First-principles data

fluorinated monoclinic HfO2(001), with 7.6 bridging F per nm², then modified (added HF: 0.9 per nm²), recoil ejection of F from the surface, one trajectory with 8.155 eV imparted along the outward normal to the topmost atom, F, held to the surface by 1 F-Hf bond, 1.06 nm² surface cell at 0 K; r2SCAN molecular dynamics (remark: the fragment may still share charge with the slab where its flight was stopped); ΔPE at 58.06 fs: 5.80 eV